{"formula": "4H-SiC", "case": "complex formed by vanadium substituting for silicon and an interstitial fluorine atom, 4H polytype, charge -2, spin 1, on the hexagonal site of Si, about Cs symmetry, nucleus: Si with 1 F at 1.86 Å and 4 C at 1.88 to 1.95 Å, 3.08 Å from the atom with the most spin, mean of 2 alike", "xc": "HSE", "net spin on the atom (in its Voronoi cell) [electrons]": 0.010, "net s spin on the atom (in its PAW sphere) [electrons]": 0.004, "net p spin on the atom (in its PAW sphere) [electrons]": 0.005}
{"formula": "baddeleyite-type HfO2", "case": "beryllium substituting for hafnium (BeHf), charge -1, spin 1/2, about C1 symmetry, nucleus: Hf with 7 O at 2.02 to 2.25 Å, 4.23 Å from the atom with the most spin", "xc": "HSE", "remark": "this charge is never the stable one", "net spin on the atom (in its Voronoi cell) [electrons]": 0.009, "net s spin on the atom (in its PAW sphere) [electrons]": 0.001, "net p spin on the atom (in its PAW sphere) [electrons]": 0.003, "net d spin on the atom (in its PAW sphere) [electrons]": 0.005}